Calculated properties

We ran r²SCAN+rVV10 on Sm3WO6(BO3) (space group P63) and found that its formation energy per atom is -3.36 eV/atom.
We ran r2SCAN on AlB₈Ta₃(0001) surface (space group P6/mmm) and found that its work function φ is 4.70 eV.
We ran PBEsol, harmonic on CdO₅Se₂ (space group C2/c) and found that its minimum PBEsol ω_opt at Γ (< 0 if imaginary) is -15 cm⁻¹, its ω_max(Γ) (PBEsol, no NAC) is 844 cm⁻¹, its min ωph(q) over cell-doubling q (PBEsol, < 0 if imaginary) is -28 cm⁻¹, its PBEsol frequency of the most unstable phonon mode (negative, or 0 if no mode is unstable) is -28 cm⁻¹ and its maximum phonon frequency (PBEsol) is 878 cm⁻¹.
We ran r2SCAN on Hf2CN (space group R-3m) and found that its photon-energy span of the hyperbolic band is 0.00 eV, its metric chroma (C*) is 33, its CIELAB lightness is 63.7, its colour coordinate a* is 19, its b* component in CIE L*a*b* color space is 26 and its minimum plasma energy over polarizations is 6.64 eV.
We ran r²SCAN+rVV10 on Au₂Mg (space group I4/mmm) and found that its bulk modulus B is 114 GPa.
When BaS3 (space group P-421m) is calculated with r2SCAN, the formation energy per atom is -1.28 eV/atom.
We ran HSE06 on stannite-type silver zinc tin sulfide and found that its static dielectric constant is 8.8.
We ran r²SCAN+rVV10 on the (001) surface of RbNi4As3 (space group P4/mmm) (no spin) and found that its work function φ is 1.26 eV.
When La₂N₃Ni (space group Immm) is calculated with r2SCAN, the volume is 14.7 Å3/atom.
When B₄VY(010) surface (space group Pbam) is calculated with r2SCAN, the work function φ is 4.18 eV.
We ran HSE06 on Ga₄GeS₄ (space group Pa3̄) and found that its calculated energy band gap is 2.97 eV.
When CuHf₃Si₃ (space group C2/m) is calculated with r2SCAN, the crystallographic density Dx is 10.07 g cm⁻³, the decomposition energy (negative if stable) is 9 meV/atom, the crystal binding energy relative to isolated atoms is 6.05 eV/atom and the density of states at the Fermi energy is 0.33 per eV per atom.
When cubic strontium titanate is calculated with r2SCAN, the formation energy per atom is -3.45 eV/atom. Experimentally, SrTiO3 (Pm-3m) has a formation enthalpy of -397 kcal/mol, or -3.44 eV/atom (perovskite, 298 K).
We ran r2SCAN on Mg₂Pd₃Sc₃ (space group P6₃/mcm) and found that its net magnetization is 0.00 μ_B/atom.
When Co₂F₂O₃Se (space group Pnma) is calculated with r²SCAN+U, the crystallographic density Dx is 4.82 g cm⁻³ and the decomposition energy (negative if stable) is -35 meV/atom.
We ran HSE06 on Ba3Sb2S7 (space group C2/c) and found that its calculated smallest direct gap is 2.84 eV.
We ran r²SCAN+rVV10 on the (100) surface of Cd3Se2S (space group Cmc21) and found that its valence band maximum below the vacuum level is 6.19 eV.
When La2AlSi3 (space group Imm2) is calculated with r2SCAN, the net magnetization is 0.00 μ_B/atom.
We ran r²SCAN+rVV10 on AsErOZn (space group P4/nmm) (remark: 4f levels left out) and found that its calculated energy band gap is 1.54 eV.
We ran r2SCAN on Ca₂InN₄P(101̄) surface (space group P2₁) and found that its valence band maximum below the vacuum level is 3.23 eV.
When ordered Mg₀.₂Zn₀.₈Te (space group P3m1) (gap: HSE06, wavelength: 589, thickness: 500) is calculated with r²SCAN with independent particles and HSE06's gap, at 589 nm, the refractive index at 589 nm (for photon energies below the direct gap) is 2.887 and the birefringence Δn at 589 nm for a photon energy below the direct gap is 0.026.
We ran r²SCAN linear response, Monte Carlo on Co₆InTi₅ (space group Cmmm) (transition: Curie) and found that its TC (linear response) is 562 K.
When AgCd2AlSe4 (space group I-42m) is calculated with HSE06, the calculated smallest direct gap is 1.82 eV.
When Ba₂N (dibarium nitride) (space group R3̄m) is calculated with rev-vdW-DF2, the net magnetization is 0.00 μ_B/atom.